ScZnSn (space group Pnma) was studied in r²SCAN, where its lattice constant a equals 6.796 angstrom, its b-axis lattice constant equals 4.298 angstrom, its lattice parameter c equals 8.278 angstrom, its density equals 6.292 g cm⁻³, its nearest-neighbor distance averaged over all atoms equals 2.771 angstrom and its smallest interatomic separation equals 2.640 angstrom.
SrYMg4Pt2 (space group Pm) was studied in r²SCAN, where its lattice constant a equals 4.209 angstrom, its b-axis lattice constant equals 8.276 angstrom, its lattice parameter c equals 5.691 angstrom, its density equals 5.983 g cm⁻³, its nearest-neighbor distance averaged over all atoms equals 2.816 angstrom and its average distance from Y to its 13 nearest neighbors equals 3.354 angstrom.
Hf3Ti3TeS5Se6 (space group P3) (two solute atoms far from each other) was studied in HSE06+D3(BJ), where its computed width of the largest electronic gap close to E_F equals 0.427 eV and its computed electronic gap between occupied and empty levels equals 0.427 eV.
Within AM05, a Ru3Ga2Al(100) slab (space group Cmmm) (4.2 Å slab) (remark: doubtful: it includes the strain energy of another functional's geometry) is found to have a surface formation energy of 2.36 J/m².
Within HSE, a NbCrGaC(11-20) slab (space group P63mc) (6.0 Å slab) is found to have a D(E) averaged from about 0.2 eV below to about 0.2 eV above E_F of 0.269 states/eV per atom.
A neutral Ag-on-I antisite in Ba2AgO6I (space group R-3) (40-atom cell) was studied in r²SCAN (remark: doubtful), where its cell spin magnetic moment equals 2 μ_B and its max. atomic spin moment m_s equals 0.188 μ_B.
Within r²SCAN, a dimagnesium tricarbide(100) slab (space group C2/m) (4.7 Å slab) is found to have a conduction band minimum below the vacuum level of 2.60 eV.
CoPd4Ni3 (space group P3m1) was studied in r²SCAN, where its second-order elastic constant C13 equals 125.0 GPa, its second-order elastic constant C33 equals 304.8 GPa, its second-order elastic constant C44 equals 46.89 GPa, its max. atomic spin moment m_s equals 2.149 μ_B, its polycrystalline Poisson's ratio ν (Hill average) equals 0.349 and its speed of sound (longitudinal, polycrystalline) equals 5.058 km s⁻¹.
The (100) surface of CaPt2GeSi (space group P4/nmm) (8.5 Å film) was studied in HSE, where its D(E) averaged from about 0.2 eV below to about 0.2 eV above E_F equals 0.432 states/eV per atom.
The (11-20) surface of Ca2NiCu (space group R3m) (6.1 Å film) was studied in r²SCAN, where its nearest-neighbor distance averaged over all atoms equals 2.608 angstrom, its film thickness t from the outermost nuclear positions equals 4.060 angstrom and its smallest interatomic separation equals 2.289 angstrom.
Within r²SCAN, the point defect Sb_Si in Zn2GeSi2O8 (space group C2/m) (10% Sb doping) is found to have a lattice constant a of 12.24 angstrom, a b-axis lattice constant of 2.840 angstrom, a lattice parameter c of 9.379 angstrom, an average distance from the impurity site to the 6 nearest atoms of 2.112 angstrom and a relative change in volume per atom of 1.877 %.
Within WC, an elemental silicon(110) slab (space group P21/m) (hydrogen-terminated film, 9.7 Å thick) is found to have a conduction band minimum below the vacuum level of 3.67 eV.
Within PET-OMat-S+D3(BJ) (machine-learned potential), As substituting for Se (site 2 of 2) in Se2S (space group P21) (1 in 24) is found to have an energy of substitution of 0.55 eV.
a Ta8Co(110) slab (space group I4/mmm) (6.8 Å slab) was studied in r²SCAN, where its nearest-neighbor distance averaged over all atoms equals 2.723 angstrom, its film thickness t from the outermost nuclear positions equals 4.476 angstrom and its smallest interatomic separation equals 2.616 angstrom.
PtAu4 (space group I4/m) was studied in GGA-PBEsol, where its D(E) averaged from about 0.2 eV below to about 0.2 eV above E_F equals 0.329 states/eV per atom.
RuIr5Ga4 (space group P4/mmm) was studied in GGA-PBEsol (remark: without LO-TO splitting), where its highest optical phonon frequency at Γ equals 242 cm⁻¹.